First-principles data

lithium- and zirconium-codoped wurtzite GaN, with 8.33% and 16.7% of cation sites occupied, respectively, stress-free, one quasi-random Ga36Zr8Li4N48 cell by DFT (LDA) (remark: not checked against measurements) -> piezoelectrically stiffened longitudinal sound velocity along the c axis 6.84 km s⁻¹
wurtzite GaN with Cr on 8.33% of the cation sites, stress-free, one quasi-random Ga44Cr4N48 cell by hybrid DFT (HSE06) (remark: not checked against measurements) -> piezoelectrically stiffened longitudinal sound velocity along the c axis 7.89 km s⁻¹
sodium- and yttrium-codoped wurtzite ZnO, with 16.7% and 16.7% of cation sites occupied, respectively, stress-free, one quasi-random Zn32Na8Y8O48 cell by r2SCAN+rVV10 (remark: not checked against measurements) -> piezoelectrically stiffened longitudinal sound velocity along the c axis 5.52 km s⁻¹